compound  symmetry  system  functional  result
Sc2HfCu  P4/mmm  -  r2SCAN meta-GGA  unit cell dimension a 3.170 angstrom; cell length c 7.992 angstrom; mass per unit volume 6.862 g/cm^3; mean nearest-neighbor separation 2.900 angstrom; shortest interatomic distance 2.810 angstrom
ordered HgS₀.₂₅Se₀.₇₅  Pmn2₁  Cl-on-Se substitution (Cl_Se) (site 1 of 2), 1 in 12  r2SCAN meta-GGA  unit cell dimension a 8.757 angstrom; b lattice parameter 7.568 angstrom; cell length c 7.002 angstrom; mean dopant-site bond length (CN = 4) 2.944 angstrom; relative change in mean atomic volume 1.137 %